Formula, Space group, System, Functional, Remark, Result
Al6P5N, P31m, -, DFT (LDA), -, calculated width of the largest electronic gap close to EF 1.414 eV; calculated energy separation between the highest filled and lowest empty states 1.414 eV
ordered Hf0.25Ti0.75O2, P-4m2, "Nb atom occupying a Ti lattice site (Nb_Ti) (site 2 of 2), 16.7% Nb doping", vdW-DF-C09, -, calculated width of the largest electronic gap close to EF 2.202 eV; calculated energy separation between the highest filled and lowest empty states 0.000 eV
Ga5P2As2Sb, Cm, -, r²SCANh, -, calculated width of the largest electronic gap close to EF 0.507 eV; calculated energy separation between the highest filled and lowest empty states 0.507 eV
Se2S7, P1, "As atom occupying a Se lattice site (As_Se) (site 2 of 2), 25% As doping", HSE06@PBE, doubtful, calculated width of the largest electronic gap close to EF 0.973 eV
ZrTiS4, P21/m, "neutral S vacancy (next to 1 Ti and 2 Zr), 24-atom cell", hybrid DFT (HSE06), "doubtful: the moment doesn't fit the electron count, so bands are partly filled on this k-mesh", calculated width of the largest electronic gap close to EF 0.648 eV; calculated energy separation between the highest filled and lowest empty states 0.000 eV; net magnetic moment of the simulation cell (spin only) 1.5 Bohr magnetons; maximum local spin moment 0.754 Bohr magnetons
HfSi4C5, I-4, -, DFT-PBE, -, calculated width of the largest electronic gap close to EF 1.812 eV; calculated energy separation between the highest filled and lowest empty states 1.812 eV
Al4SnO8, C2/m, -, PBE+D3(BJ), -, calculated width of the largest electronic gap close to EF 3.505 eV; calculated energy separation between the highest filled and lowest empty states 3.505 eV
Ge3Si5, Pm, "Ga substituting for Si (site 5 of 5), 1 in 20", optB88-vdW, -, calculated width of the largest electronic gap close to EF 0.268 eV; calculated energy separation between the highest filled and lowest empty states 0.000 eV